intermediate in the gas-phase protonolysis reaction IrF5I + HI → IrF4I2 + HF, quartet, whose only reacting bonds are the old Ir-F and the new H-F; ωB97X-D3(BJ); Ir–F distance (bond broken in the reaction): 2.26 Å; Mayer bond order for the iridium–fluorine bond that undergoes cleavage in the reaction: 0.21; H–I distance (bond broken in the reaction): 2.31 Å; Mayer bond order for the hydrogen–iodine bond that undergoes cleavage in the reaction: 0.21; separation of the iridium and iodine atoms between which the reaction forms a bond: 4.07 Å; Ir-I MBO (bond formed on reaction): 0.00